CCSD(T) at the basis limit gives the pathway for CHF insertion into the H3Si-SiH3 bond a ΔE‡_ins of 10.02 kJ/mol, a ΔEr of -340.07 kJ/mol and a singlet-triplet energy gap ΔEST of the attacker of 66.52 kJ/mol. hybrid DFT (HSE06) predicts that the B diffusion step Si(2+)–Si(3+)–O at the interface of SiO2 with (110)-oriented silicon (model E, entry 42, r(Si–Si) = 2.34 Å, θ(Si–O–Si) = 141°, charge = +1 e) has a reaction energy ΔE for the diffusion step of -0.360 eV. r2SCAN (VASP, on a learned potential's structure, cutoff ev: 450, grain ang: 14, mesh ang: 32, relaxed ang: 10, semicore: True) gives a (11-21) grain boundary in Ru with interstitial C at site 1 a segregation energy per defect of -0.56 eV and a grain boundary formation energy of 0.59 J m⁻². HSE06 + spin-orbit coupling predicts that Sb for Ge in plane 4 (site 3, with 1 Ge and 3 Si as neighbours) at a contact of amorphous Ti0.50(Si,Ge)0.50 on Si0.5Ge0.5, sample 6 has a segregation energy relative to the bulk of -0.59 eV and a ΔΦBn of -0.710 eV.